gas-phase reaction Mo(EtCp)2H2 → Mo(EtCp)2H + H by ωB97M(2)//PBE0-D3(BJ) (remark: not checked against measurements) → bond dissociation enthalpy at 298 K 290.4 kJ mol⁻¹
Σ9 (114)[1-10] symmetric tilt grain boundary in bcc W, pulled along its normal at 0 K with the lateral lattice held, 34-site bicrystal 4.5 Å across at its narrowest with boundaries 13 Å apart, 520 eV cutoff, strain counted from the clean bicrystal's length by DFT-r2SCAN (remark: not fully relaxed) → max. cavity radius r_max (to nearest nucleus, ε = 15%) 2.7 Å, largest lateral slip between neighbouring atoms (at 15% strain) 0.4 Å
amorphous HfO2 with 6.7 F per nm², butanethiol adsorbed, 1.19 nm² cell, gas at 10 Pa by transition-state theory on r2SCAN+rVV10 (remark: not checked against measurements; includes a rearrangement of the surface; one patch of a glass that a learned potential made; the slab has a lower form) → log₁₀ of the equilibrium fractional surface coverage of the undissociated molecule at 250 °C, reactions excluded -1.3
underdense amorphous InGaZnO₄ of density 5.24 g/cm³, In atom (bonded to 5 O; 3.52 Å from the defect) at an O vacancy holding one H (charge -1; as H on metal; the missing O was bonded to 2 In and 1 Ga; nearest metals Ga at 1.8 Å, In at 2.2 Å, In at 2.5 Å, Ga at 3.2 Å and In at 3.5 Å) by LAK on r2SCAN geometries (remark: such values missed their lab check, which had only other elements; a learned potential made the glass; metals trap two of the electrons, and in HSE06 such forms are almost never as stable as charge +1; includes a lasting rearrangement of the glass; the sign means little, as η is near 1) → ¹¹⁵In nuclear quadrupole coupling constant (C_Q) 167 MHz
clean GaAs(001)-β2(2×4), reaction SiH4(g) → SiH3* + H* (dissociative adsorption) at the two atoms of one dimer (bare As and bare As), the dimer is a top one, 2.55 nm² cell by transition-state theory on HSE06-D3(BJ)//r2SCAN+rVV10 (remark: r2SCAN+rVV10 missed its lab check on barriers; a lower path may exist) → log10 of the rate in s⁻¹ per unoccupied site for gas-phase reactant at 1 Torr crossing the barrier at 400 °C -9.0, log10 of the rate in s⁻¹ per unoccupied site for gas-phase reactant at 1 Torr crossing the barrier at 550 °C -6.7, log10 of the rate in s⁻¹ per unoccupied site for gas-phase reactant at 1 Torr crossing the barrier at 700 °C -5.1, log10 of the surface reaction rate constant in s⁻¹, starting from the adsorbed state, at 400 °C -3.1, log10 of the surface reaction rate constant in s⁻¹, starting from the adsorbed state, at 550 °C -0.3, log10 of the surface reaction rate constant in s⁻¹, starting from the adsorbed state, at 700 °C 1.7
tetragonal barium metatitanate in P4mm, no. 99, S dopant on an O site (SO), at the 1b Wyckoff position with 2 Ti nearest neighbours, average distance 2.05 Å by DD-RSH-CAM (remark: the perfect host is probably unstable at 0 K) → ε(2+/0) − Ev 1.88 eV, Ec − ε(2+/0) 2.47 eV
(100) face of Cu₂O with 5.6 bridging OH groups per square nanometer, as a model of natively oxidized copper, against amorphous SiO₂ with 4.1 OH groups per square nanometer, initial uptake of dicarbonyl(methylcyclopentadienyl)(nitrosyl)molybdenum with no inhibitor, P_prec = 10 Pa by transition-state theory on HSE06-D3(BJ)//r2SCAN+rVV10 (no better than guessing on published processes) (remark: r2SCAN+rVV10 missed its lab check on sticking probabilities; first steps on ideal surfaces, not a film's selectivity; one patch of a glass that a learned potential made; the slab has a lower form; this approach missed its lab check on selectivity) → log10 of the uptake rate on oxidised Cu over that on SiO₂ at 150 °C 2.8, log10 of the uptake rate on oxidised Cu over that on SiO₂ at 250 °C 2.2, log10 of the uptake rate on oxidised Cu over that on SiO₂ at 350 °C 1.7
Cs adatom on a free-standing 1H-WS₂ monolayer containing a single top-layer S vacancy, at its adsorption site for approach from above, sheet supercell of 80 atoms by r2SCAN+rVV10 → HOMO level, with the atom-side vacuum level as zero -4.02 eV, LUMO level, with the atom-side vacuum level as zero -3.44 eV
gas-phase dissociation Ir(MeCp)(C4H6) → Ir(C4H6) + MeCp, ligand: butadiene by ωB97M-V//ωB97X-D3(BJ) (remark: not checked against measurements) → bond cleavage energy at 0 K 5.54 eV
SiFN(CH₃)₂(a) → N(CH₃)₂(a) + SiF(a), NiSi(111), Ni/Si termination by harmonic transition-state theory on r2SCAN+rVV10//rev-vdW-DF2 (remark: the same calculation in rev-vdW-DF2 missed its lab check on barriers; the surface itself rearranges) → log10 of the rate constant of the forward reaction in s⁻¹ at 200 °C 5.9, log10 of the rate constant of the forward reaction in s⁻¹ at 300 °C 7.2, log10 of the rate constant of the forward reaction in s⁻¹ at 400 °C 8.1
a-Al₂O₃ with a surface OH coverage of 7.2 per nm², H2 adsorbed on a full inhibitor layer of hexamethyldisilazane (bound by SiMe3(NHSiMe3) + H* → SiC3H9* + SiC3H11N; 2.7 per nm²), at a gas pressure of 10 Pa, in a 1.11 nm² simulation cell by transition-state theory on HSE06-D3(BJ)//r2SCAN+rVV10 (remark: r2SCAN+rVV10 missed its lab check on layers' densities and losses; one patch of a glass that a learned potential made; the slab has a lower form) → log₁₀ of the equilibrium fractional surface coverage of the undissociated molecule at 250 °C, reactions excluded -8.0
GaN(0001) 2×2 (N adatoms, H-covered), reaction CH3(g) + H* → CH4(g) (abstraction by a radical) at a surface N adatom, A = 1.05 nm² per surface cell by r2SCAN+rVV10 (remark: not checked against measurements) → reaction energy from separated reactants to separated products 0.17 eV, reaction energy from separated reactants to adsorbed products, before desorption 0.08 eV, product desorption energy 0.08 eV